* amorphous indium zinc oxide with an atomic In:Zn ratio of 1:1, O atom (bonded to 3 In and 1 Zn at 2.19 to 2.26 Å), quenched, defect-free, sample ID 2: HSE06 on r2SCAN geometries (remark: such values missed their lab check; a learned potential made the glass) ¹⁷O quadrupole coupling constant (C_Q) -2.78 MHz
* amorphous-phase InGaZnO₄, O atom (bonded to 1 In, 1 Ga and 2 Zn; 2.54 Å from the defect) at interstitial H (charge -1; as H on metal; nearest metals Ga at 1.8 Å, In at 1.9 Å, Ga at 2.7 Å, Zn at 3.0 Å and In at 3.1 Å): HSE06 on r2SCAN geometries (remark: such values missed their lab check; a learned potential made the glass; usually not the lowest form at this charge) ¹⁷O quadrupole coupling constant (C_Q) -2.54 MHz